Crystal  Symmetry  Theory  Incompressibility [GPa]
tetragonal NiRhIr$_4$  P4/mmm, #123  r2SCAN  332